cubic Cs2GeF6(111) deposited on SiC(111)A [F-43m], fit 2 was studied in r²SCAN+rVV10, where its closest atomic contact across the interface equals 2.45 Å.
Within r²SCAN+rVV10, tetragonal CrO2(100) deposited on rhombohedral Sb2Te3(0001) is found to have a closest atomic contact across the interface of 2.94 Å and an interface dipole potential of 1.37 eV.
hexagonal C(0001) deposited on tetragonal BaTiO3(100) was studied in r²SCAN+rVV10, where its closest atomic contact across the interface equals 3.35 Å and its interface dipole potential equals 1.24 eV.
Within r²SCAN+rVV10, trigonal Co2AlSi2(11-20) deposited on cubic Na2S(110), fit 3 is found to have a closest atomic contact across the interface of 2.49 Å and an interface dipole potential of 2.42 eV.
Within r²SCAN+rVV10, cubic LaPd3(111) deposited on 4H SiC(10-10) is found to have a closest atomic contact across the interface of 2.17 Å and an interface dipole potential of -1.50 eV.
Cmcm ZrSi2(010) on R-3m Bi2Te3(0001) was studied in r²SCAN+rVV10, where its closest atomic contact across the interface equals 2.86 Å and its interface dipole potential equals -0.196 eV.
cubic Pt(110) deposited on tetragonal LuVO4(100) was studied in r²SCAN+rVV10, where its closest atomic contact across the interface equals 2.04 Å and its interface dipole potential equals 0.271 eV.
P-3m1 Ta2C(0001) on F-43m YPtSb(110) was studied in r²SCAN+rVV10, where its closest atomic contact across the interface equals 2.63 Å and its interface dipole potential equals 1.47 eV.
hexagonal ZnO(11-20) deposited on cubic La2Sn2O7(100) was studied in r²SCAN+rVV10, where its closest atomic contact across the interface equals 1.88 Å.
cubic RuAl(110) deposited on cubic Rb2O(111) was studied in r²SCAN+rVV10, where its closest atomic contact across the interface equals 3.32 Å and its interface dipole potential equals 3.23 eV.
Within r²SCAN+rVV10, hexagonal Cr2AlC(0001) deposited on rhombohedral InF3(0001) is found to have a closest atomic contact across the interface of 1.69 Å and an interface dipole potential of -0.749 eV.
Within r²SCAN+rVV10, hexagonal TaB2(10-11) deposited on rhombohedral KYS2(10-14) is found to have a closest atomic contact across the interface of 2.55 Å and an interface dipole potential of 1.36 eV.